Computed values

Formula	Symmetry	Case	Theory	Remark	Result
a-In–Ga–Zn–O with cation ratio In:Ga:Zn = 1:1:4	-	Zn atom (bonded to 4 O; 3.16 Å from the defect) at an O vacancy holding one H (charge +1; as H on metal; the missing O was bonded to 1 Ga and 3 Zn; nearest metals Ga at 1.7 Å, Zn at 1.9 Å, Zn at 2.5 Å, Zn at 2.6 Å and Zn at 3.2 Å)	r2SCAN	such values missed their lab check; a learned potential made the glass; includes a lasting rearrangement of the glass	⁶⁷Zn quadrupole coupling C_Q (eQV_zz/h) 47.9 MHz; electric-field-gradient (EFG) asymmetry η 0.35
amorphous SiO2 with 4.1 OH/nm²	-	reaction O-H* + Hf(OiPr)4 → O-Hf(OiPr)3* + iPrOH (Hf(OiPr)4 = tetraisopropoxohafnium) at a full inhibitor layer of (dimethylamino)trimethylsilane (bound by SiMe3(NMe2) + H* → SiC3H9* + C2H7N; 2.8 per nm²), less one molecule per cell,, 1.45 nm² supercell	HSE06-D3(BJ)//r²SCAN+rVV10	not checked against measurements; crowded by its periodic images; from a constrained structure, not a true saddle; one patch of a glass that a learned potential made; the slab has a lower form	activation energy Ea referenced to the adsorbed state 0.29 eV
shorted MIM capacitor with a wurtzite AlN(0001) dielectric and W(110) electrodes	-	thickness 6 cation planes, bcc-W strained in plane to the ferroelectric, atomically sharp interfaces, monodomain	PBEsol with a finer k-mesh on r²SCAN+rVV10 geometries	the same calculation in r2SCAN+rVV10 missed its lab check; the film is so thin that its interfaces distort its middle; includes any change in the interface's bonding	change in electron barrier height on polarisation reversal (pointing away from the electrode minus towards it) -0.77 eV
Cl-passivated Ge(110)	-	reaction H(g) + Cl* → HCl(g) (abstraction by a radical) at a surface Ge atom, 1.36 nm² surface cell	HSE06-D3(BJ)//r²SCAN+rVV10	r2SCAN+rVV10 missed its lab check on barriers; includes the strain of a crowded layer	Ea (relative to the adsorbed state) 0.11 eV; relative energy of the transition state (zero = separated reactants) 0.11 eV; barrier for the back reaction of the adsorbed products 1.72 eV; ΔE‡_overall, largest rise from any state to a subsequent one, desorption step included 0.32 eV
diamond cubic silicon	-	V_Si-As_Si complex, net magnetization 1 μB (q = 0), 0 μB (q = -1)	r2SCAN	the spin is unsure; a lower electronic state was found; such barriers missed their lab check, and real ones can be far lower	classical barrier for electron capture at charge state 0 (configuration-coordinate diagram) 0.01 eV; non-radiative electron-capture barrier by Marcus theory, starting from charge state 0 0.00 eV
gas-phase reaction TaF5(NH3) → TaF5 + NH3	-	-	CCSD(T)//PBE0-D3(BJ)	not checked against measurements	bond-breaking enthalpy at 298 K 130.9 kJ/mol
amorphous InGaZnO4 quenched at 3 K/ps	-	O atom (bonded to 2 In and 2 Zn at 1.93 to 2.34 Å), melt-quench model no. 1, without defects	r2SCAN	such values missed their lab check; a learned potential made the glass	¹⁷O quadrupolar coupling constant C_Q 2.21 MHz; electric-field-gradient (EFG) asymmetry η 0.69
an isolated pair of neutral Cl and Cs atoms	-	lowest electronic state found, positive if the Cs end is positive	scalar-relativistic r²SCAN	-	dipole moment at a separation of 0.6 Å -0.54 D; dipole moment at a separation of 0.7 Å 1.61 D; dipole moment at a separation of 0.8 Å 2.75 D; dipole moment at a separation of 0.9 Å 0.79 D; dipole moment at a separation of 1 Å 0.43 D; dipole moment at a separation of 1.1 Å 0.31 D
Cu(111) surface with an adatom	-	reaction Cu* + HCl(g) + pyridine(g) → CuCl(py)(g) + 0.5 H2(g) (py = pyridine) at the added Cu atom (originally bonded to 3 Cu), 1.37 nm² surface cell	RPBE//r²SCAN+rVV10	not checked against measurements	energy of the overall reaction per atom removed -0.90 eV
gaseous GeF2	-	name: difluorogermylene	binary-encounter-Bethe (BEB) theory on Hartree-Fock orbitals with an ωB97M-V threshold	not checked against measurements	total electron-impact ionization cross section at 12 eV 0.0128 Å²; total electron-impact ionization cross section at 15 eV 0.279 Å²; total electron-impact ionization cross section at 20 eV 0.940 Å²; total electron-impact ionization cross section at 30 eV 2.44 Å²; total electron-impact ionization cross section at 50 eV 3.91 Å²; total electron-impact ionization cross section at 70 eV 4.46 Å²
amorphous Si3N4 with 4.3 NH2 and 4.3 NH per nm², carrying the product of Ru(chd)(CO)3 → Ru(chd)(CO)2* + CO	-	reaction Ru(chd)(CO)2* + H2 → Ru(chd)(CO)2(H2) (which leaves the surface), 1.16 nm² supercell, gas pressure 10 Pa	transition-state theory on ωB97M-V//r²SCAN+rVV10	not checked against measurements; its edge-sharing tetrahedra may be unusually reactive; one patch of a glass that a learned potential made; the slab has a lower form	log10 of net reaction events per site per second at 150 °C, disregarding competing reactions -3.9; log10 of net reaction events per site per second at 250 °C, disregarding competing reactions -2.3; log10 of net reaction events per site per second at 350 °C, disregarding competing reactions -1.3; log10 of net reaction events per site per second at 450 °C, disregarding competing reactions -0.5
4H-silicon carbide	P63mc, hexagonal	B_C-B_C complex, 4H polytype, charge +1, spin 1/2, on the quasi-cubic site of C and the quasi-cubic site of C, about C1 symmetry, nucleus: Si with 3 C at 1.88 to 1.89 Å and 1 B at 1.97 Å, 1.97 Å from the atom with the most spin	DD-PBE0 on HSE06 geometries	probably depends on the cell's size; the isotropic part lacks core polarization	isotropic ²⁹Si hyperfine parameter A_iso 11.5 MHz; anisotropic HF interaction constant b for ²⁹Si (defined by A∥ = a + 2b) -5.87 MHz